With PET-OMat-S (machine-learned potential), we obtain for rhombohedral intermetallic In2CoNiBi2 in No. 160 an elastic constant C44 of 34.34 GPa. With DFT (PBE), we obtain for wurtzite InAs in P63mc (remark: doubtful) an elastic constant C44 of 20.11 GPa, a Poisson's ratio (Hill average) of 0.291, a Vickers hardness (empirical estimate) of 3.546 GPa, a longitudinal speed of sound in a polycrystal of 3.870 km/s, a transverse speed of sound in a polycrystal of 2.102 km/s and an elastic Debye temperature of 225.6 K. Experiment gives InAs (F-43m) a Poisson's ratio of 0.28 (polycrystal), a longitudinal speed of sound of 4.35 km/s and a transverse speed of sound of 2.35 km/s. Experiment gives InAs (zinc blende, F-43m) a microindentation hardness of 330 kgf/mm² (20 g load, PMT-3 microhardness tester). Experiment gives InAs (zincblende, F-43m) a Debye temperature of 251 K (0 K, from elastic constants).